Computed values

orthorhombic ordered In0.2Ga0.2Al0.6As [Imm2] / r2SCAN / me*: 0.12 m_0
AlNbO4 [F-43m] / OFR2 / me*: 2.35 m_0
tetragonal Br1 I1 K4 O1 [I4mm] / r2SCAN / me*: 0.39 m_0
Na2Hf2O5 [C2/m] / BEEF-vdW / me*: 0.54 m_0
MgZn3STe3 [R3m] / r2SCAN / me*: 0.16 m_0
tetragonal Cd1 Ge1 K2 S4 [I-4] / HSE06 / me*: 0.35 m_0
orthorhombic Cd5 Te7 Zn2 [Imm2] / OFR2 / me*: 0.09 m_0
cubic calcium nitride fluoride [Fd-3m] / PBEsol / me*: 0.44 m_0
rhombohedral ordered Ga0.4Al0.6P0.4As0.6 [R3m] / LDA / me*: 0.34 m_0
trigonal In2 Mg2 S2 Se3 [P-3m1] / rVV10 / me*: 0.10 m_0
monoclinic ordered Sr2PCl0.5Br0.5 [P2/m] / WC (remark: doubtful) / me*: 0.44 m_0
tetragonal Ag1 Cd2 Ga1 Se4 [I-42m] / PBEsol / me*: 0.04 m_0